{"formula": "the reaction CH2NC(CH3)NCH* → CHNC(CH3)NCH* + H* on Al/Ru-terminated RuAl(110)", "xc": "harmonic transition-state theory on RPBE//rev-vdW-DF2", "log10 k_f(200 °C) in s⁻¹": 12.0, "log10 k_f(300 °C) in s⁻¹": 12.2, "log10 k_f(400 °C) in s⁻¹": 12.4, "log10 of the reverse rate constant in s⁻¹ at 300 °C, per site at unit coverages": 8.3}
{"formula": "oxygen-vacancy–sulfur complex near the interface of an amorphous SiO2 film on amorphous InGaZnO4", "case": "3.3 Å deep in a-InGaZnO4, measured from interface 1", "xc": "r2SCAN meta-GGA", "remark": "one site in one model; a metastable level in HSE06; the glass itself may hold the carrier; the same calculation in HSE06 missed its lab check", "(+1/0) charge transition level above the a-InGaZnO4 VBM [eV]": 0.47}
{"formula": "single W atom adsorbed on a pseudomorphic Cu bilayer on Ru(0001)", "xc": "transition-state theory on PBEsol", "remark": "not checked against measurements; the adatom is metastable, as it's lower once it enters or rearranges the surface; it's partly embedded in the top layer; functionals disagree on its spin; the added element's arrangement is assumed; the prefactor is assumed, and may be tenfold off; only a scale, as the barrier is under 3 kT", "Γ_ex per path for adatom exchange with a surface atom at 400 °C [s⁻¹]": 1.3e+12}
{"formula": "near-interface O vacancy in GeO2/Ge(111)", "case": "at a depth of 3.0 Å in amorphous GeO2 from interface 1, 2-fold coordinated by Ge", "xc": "HISS", "remark": "one site in one model; a metastable level in HSE06; not converged with the cell's size; the same calculation in HSE06 missed its lab check", "thermodynamic transition level ε(+2/+1) relative to the Ge valence band maximum [eV]": 0.22}